Simulation summary

Compound & Symmetry & Functional & Hafnium phonon band centre [1/cm] & Aluminum phonon band centre [1/cm] & Carbon phonon band centre [1/cm] \\
\hline
Hf4AlC3 & P6_3/mmc & r2SCAN & 155 & 205 & 577 \\